Simulation summary

According to SevenNet-0 (machine-learned potential), Sr2CoMoO6 (space group No. 87) has an average volume per atom of 12.8 Å³ per atom. According to PBEsol+DMFT, MgCo2P2 (space group No. 69) has a highest long-lived on-site d-electron moment in the paramagnetic (PM) phase of 0.154 Bohr magnetons, a largest unscreened (instantaneous) d-shell local moment of 1.336 Bohr magnetons and an effective mass enhancement of 1.311. At the HSE06 level, Cd2SSe (space group No. 122) shows a theoretical widest DOS gap near the Fermi level EF of 1.744 eV and a theoretical HOMO-LUMO energy gap ΔEHL of 1.744 eV. According to HSE06, RuIr3 (space group P-6m2) has a near-Fermi-level density of states (DOS, window half-width ≈ 0.4 eV) of 0.807 states/eV per atom. At the r2SCAN-L level, a neutral Zr vacancy in ZrTiSi (space group No. 157) (27-atom host supercell, chemical potentials taken from the elemental phases) (remark: doubtful: it includes the strain energy of another functional's geometry) shows a formation energy of 4.39 eV. According to PBEsol, a neutral Rh vacancy in RhAg2In (space group No. 123) (calculated in a cell of 32 atoms) has a near-Fermi-level density of states (DOS, window half-width ≈ 0.4 eV) of 0.308 states/eV per atom. According to r2SCAN, a neutral Ti vacancy (site 2 of 3) in TiCu2Al (space group P4mm) (48-atom cell) has a near-Fermi-level density of states (DOS, window half-width ≈ 0.4 eV) of 0.560 states/eV per atom. At the r2SCAN+D3(BJ) level, the (11-20) surface of RbGaPH (space group P3m1) (5.9 Å film) shows an ionization energy of 3.69 eV.